DFT results

CaGa2O4 (P21/c)
functional: DFT-HSE06
theoretical band gap: 4.88 eV

monoclinic SrTeSe2 (Pm, #6)
functional: DFT-HSE06
theoretical band gap: 0.94 eV

tetragonal InPt6Rh2 (P42/mnm, #136)
functional: DFT-r2SCAN
theoretical band gap: 0.00 eV

monoclinic Ag3RbSeS (C2/m, #12)
functional: DFT-HSE06
theoretical band gap: 0.92 eV

monoclinic P3TeO9 (Cc, #9)
functional: DFT-HSE06
theoretical band gap: 2.19 eV

orthorhombic Al2RaS4 (Cccm, #66)
functional: r2SCAN+rVV10
theoretical band gap: 4.15 eV

tetragonal Nb4InO5F (P4/mmm, #123)
functional: DFT-HSE06
theoretical band gap: 0.00 eV

tetragonal PtRhV2H (P4/mmm, #123)
functional: DFT-r2SCAN
theoretical band gap: 0.00 eV

triclinic C11H8FeN4O7 (P-1, #2)
functional: DFT-HSE06
theoretical band gap: 1.08 eV

trigonal MnCeBr6 (P-31m, #162)
functional: r2SCAN+U+rVV10
theoretical band gap: 0.94 eV

monoclinic C10H6AgNO2 (C2/c, #15)
functional: DFT-HSE06
theoretical band gap: 2.98 eV

cubic Sc2Zn5Ba3O11 (F-43m, #216)
functional: DFT-HSE06
theoretical band gap: 4.16 eV

orthorhombic Cu2CoY3 (Pnma, #62)
functional: DFT-r2SCAN
theoretical band gap: 0.00 eV

monoclinic Pd3NiTiHf2As4 (Pm, #6)
functional: DFT-HSE06
theoretical band gap: 0.00 eV

monoclinic Sn4Sc3Ba2 (P21/c, #14)
functional: DFT-r2SCAN
theoretical band gap: 0.00 eV

triclinic C26H32N2 (P-1, #2)
functional: DFT-HSE06
theoretical band gap: 2.54 eV

rhombohedral MnCaK2I6 (R-3, #148)
functional: DFT-HSE06
theoretical band gap: 4.27 eV

PdV2S5 (C2/m)
functional: DFT-r2SCAN
theoretical band gap: 0.00 eV

trigonal GaIn2Ca3 (P-3m1, #164)
functional: DFT-r2SCAN
theoretical band gap: 0.00 eV

Ga4Cr2O9 (P-3c1)
functional: DFT-HSE06
theoretical band gap: 4.91 eV

triclinic HgCaP2O7 (P-1, #2)
functional: DFT-HSE06
theoretical band gap: 4.00 eV

monoclinic InTeO3Br (P21/c, #14)
functional: DFT-HSE06
theoretical band gap: 4.19 eV

tetragonal Ca3SrS4 (P4/mmm, #123)
functional: DFT-HSE06
theoretical band gap: 3.42 eV

rhombohedral Ag3Cs3As2 (R-3m, #166)
functional: DFT-HSE06
theoretical band gap: 1.96 eV

tetragonal Pd5GdAs (P4/mmm, #123)
functional: DFT-r2SCAN
theoretical band gap: 0.00 eV

rhombohedral CeBr2 (R3m, #160)
functional: DFT-HSE06
theoretical band gap: 1.05 eV

cubic AlZnRhHf (F-43m, #216)
functional: DFT-r2SCAN
theoretical band gap: 0.00 eV

monoclinic HgSb2S4 (C2/m, #12)
functional: DFT-HSE06
theoretical band gap: 1.79 eV

Rb2NaVSe4 (Fddd)
functional: DFT-HSE06
theoretical band gap: 2.21 eV

Nb4Mo3Cr (P4/mmm)
functional: DFT-r2SCAN
theoretical band gap: 0.00 eV

orthorhombic CuRhNi14 (Amm2, #38)
functional: DFT-HSE06
theoretical band gap: 0.00 eV

monoclinic Sr2Cl2Se2O8 (C2/m, #12)
functional: DFT-HSE06
theoretical band gap: 4.10 eV